Computed values

The band of the Si-O stretch of OH bonded to Si (mixed with the motion of the slab's own bonds; the higher in wavenumber of 2 such; 2 modes per cell) at the reacting site before the step O-HfCl3* + MeNH2 → O-HfCl2(NHMe)* + HCl (earlier: HfCl4 binds at O-H and loses Cl as HCl) on α-cristobalite SiO2(101) with a single-silanol density of 4.9 nm⁻² (1.6 nm² cell) was studied in r2SCAN+rVV10 (remark: not checked against measurements), where its out-of-plane IR intensity per cell equals 18 km/mol.

Within r2SCAN with HSE06 band edges, Ir on Ti's site in rhombohedral BaTiO3 [R3m] (with the pure elements as reservoirs) (remark: not checked against measurements) is found to have a defect formation energy with E_F halfway between the VBM and CBM of 8.05 eV and a q minimizing the formation energy E_f(q) at E_F = E_g/2 above the VBM of -1 e.

the homogeneous gas-phase protolytic reaction between Mo(CH3O)Cl4 and CH3OH producing Mo(CH3O)2Cl3 and HCl was studied in transition-state theory with Eckart tunneling on ωB97M-V//ωB97X-D3(BJ) (remark: this method missed its lab check on rates; overstated, as the saddle lies below the reactants), where its common logarithm of the limiting high-pressure reaction probability per collision at 100 °C equals -4.3, its common logarithm of the limiting high-pressure reaction probability per collision at 200 °C equals -4.6, its common logarithm of the limiting high-pressure reaction probability per collision at 300 °C equals -4.8 and its common logarithm of the limiting high-pressure reaction probability per collision at 400 °C equals -4.9.

Hf0.5Zr0.5O2:Ho (12.5 cat%) in the monoclinic P21/c phase with compensating V_O on 3.12% of sites (stress-free, one quasi-random Hf14Zr14Ho4O62 cell) was studied in PBEsol, where its mean static k value at fixed strain equals 19.0, its lowest principal static κ at fixed strain equals 16.4, its middle eigenvalue of the static dielectric tensor at fixed strain equals 19.4 and its maximum principal static dielectric constant, strain-clamped equals 21.3.

Ni at the Zr position (Ni_{Zr}) in m-zirconia (net spin 2 μB at charge +2 and 1 μB at charge +1, in a metastable form at charge +1) was studied in r²SCAN (remark: the same atoms are lower as another defect; one charge would lose its carrier to a band; from an extrapolated curve; such values missed their lab check), where its Franck–Condon relaxation energy in charge state +2 after a vertical transition from charge state +1 equals 0.60 eV and its S_HR in charge state +2, from the geometry of charge state +1 equals 14.

Within PBEsol on r2SCAN geometries, the recoil ejection of Br from the surface of amorphous HfO2 with 6.7 OH per 100 Å², then with 3.3 OH per 100 Å² replaced by Br (kick along the outward normal to the Br atom, which has 2 Br-Hf bonds to the surface and lies 2.00 Å below the highest atom, 1.19 nm² cell at 0 K) (remark: not checked against measurements; a learned potential made the glass) is found to have a vertical dissociation energy for removing a neutral bromine atom at fixed geometry of 5.27 eV.

Within optB86b-vdW, a bilayer of WSiGeN4 (N-Si-N-W-N-Ge-N from the bottom) on MoSi2N4 in AbBcBbA BcCaCcB stacking (sites lettered from the bottom, anions in capitals, strained to a common lattice) (remark: not checked against measurements) is found to have a vertical distance between the nearest atomic planes of adjacent layers of 2.986 Å, a potential step (top vacuum minus bottom vacuum) of -392.1 mV, an interlayer shear mode frequency in the rigid-layer approximation of 16.4 cm^-1 and an interlayer breathing mode of rigid layers of 29.6 cm^-1.

Within r²SCAN, Zn on In's site in bixbyite In2O3 [Ia-3] (C2-symmetric In site, neutral, 1 unpaired electron) (remark: sensitive to a small gap between the defect's levels) is found to have an on-site force constant of Zn along the softest direction of 5.3 eV/Å², a middle eigenvalue of the on-site force-constant matrix of Zn of 9.0 eV/Å² and a maximum principal value of the onsite force-constant tensor Φ_ii of the zinc atom of 9.6 eV/Å².